Simulation summary

| formula | case | method | remark | electron-impact ionization rate coefficient (Maxwellian electrons, kT = 2 eV) [m³/s] | electron-impact ionization rate coefficient (Maxwellian electrons, kT = 3 eV) [m³/s] | electron-impact ionization rate coefficient (Maxwellian electrons, kT = 5 eV) [m³/s] | electron-impact ionization rate coefficient (Maxwellian electrons, kT = 10 eV) [m³/s] |
|---|---|---|---|---|---|---|---|
| gaseous CH2CHO | name: vinoxy radical | binary-encounter-Bethe (BEB) theory on Hartree-Fock orbitals with an ωB97M-V threshold | not checked against measurements | 7.9e-17 | 7.3e-16 | 5.4e-15 | 3.2e-14 |